Compound & Space group & Case & Theory & Calculated band gap [eV] & experiment \\
\hline
TaTiMoPt & I4/mmm & - & HSEsol & 0.00 & - \\
Ca2WO5 & C2 & (001) surface, 5.4 Å film & HSE06 hybrid DFT & 4.81 & - \\
monoclinic ordered Mg$_{0.5}$Cd$_{0.5}$S$_{0.5}$Te$_{0.25}$Se$_{0.25}$ & No. 6 & - & GW (G0W0 from HSE06) & 2.81 & - \\
monoclinic Mg$_2$GaGe (010) & No. 11 & film thickness 7.9 Å & SOGGA & 0.00 & - \\
tetragonal Mg$_2$Rh$_2$Zn & No. 127 & - & DFT (PBEsol) & 0.00 & - \\
tetragonal Ba$_2$Se$_3$ (110) & No. 109 & film thickness 6.4 Å & HSE06 hybrid DFT & 2.00 & - \\
monoclinic ordered Hf$_{0.5}$Zr$_{0.25}$Ti$_{0.25}$Se$_2$ & No. 12 & - & HSE06+D3 & 0.72 & - \\
USb & Pm-3m & (110) surface, 13.0 Å film & rVV10 & 0.00 & bulk USb (NaCl type, Fm-3m): band gap 0 eV (metallic, no gap) \\
Al4Se3SCl4 & P3m1 & - & DD-RSH-CAM & 5.69 & - \\
trigonal NaRhS$_2$ & No. 164 & - & HSE12s & 2.36 & - \\
tetragonal InP (001) & No. 136 & film thickness 6.2 Å & HISS & 1.39 & InP (F-43m): band gap 1.3 eV (p-type) \\
orthorhombic Sr$_4$Ti$_4$O$_{11}$ & No. 25 & - & DFT (PBEsol) & 0.00 & - \\
Cd2As2O7 & P-1 & - & DFT-LDA & 1.66 & - \\
ZrTe2 & R-3m & sheet, 1 layer & HSEsol+SOC & 0.00 & - \\
triclinic ordered TiTa$_{0.5}$Nb$_{1.5}$ (001) & No. 2 & film thickness 13.8 Å & r2SCAN meta-GGA & 0.00 & - \\
rhombohedral MgS$_2$ (11$\bar{2}$0) & No. 166 & film thickness 5.9 Å & HSE06@PBE & 2.10 & - \\
LaCuIn2 & - & (001) film, about 11 Å thick (on the ordered crystal's own axes), with Ga for the outermost In & HSE06 hybrid DFT & 0.00 & - \\
AgZnGa & P3m1 & - & r2SCAN meta-GGA & 0.00 & - \\
hexagonal HfZr$_5$O$_6$ & No. 189 & - & optB86b-vdW & 0.00 & - \\
tetragonal In$_2$AlTe$_4$ & No. 121 & - & TM & 0.00 & - \\
VRh2 & Fmmm & - & PBEsol+DMFT & 0.00 & - \\
Fe4Ge & - & (110) film, about 9 Å thick, with Co for the outermost Fe & HSEsol & 0.00 & - \\
monoclinic Pb$_3$ZrTiSnO$_9$ & No. 8 & - & r2SCAN meta-GGA & 3.05 & - \\
monoclinic Pt$_5$Ge & No. 12 & - & HSEsol & 0.00 & - \\